First-principles data

Within PET-MAD-S 1.6 (machine-learned potential), MgZn2O3 (Cmc21) (-3% biaxial strain in the (001) plane) is found to have a strain energy E_s of 15.11 meV/atom and a direction-averaged in-plane stress σ_ip (positive for tension) of -7.037 GPa.
SnCdS2 (P4/mmm) (under uniaxial strain of +3% in the [100] direction) was studied in PET-OMAD-S (machine-learned potential), where its strain energy E_s equals 3.464 meV/atom and its uniaxial normal stress (compression negative) equals 1.727 GPa.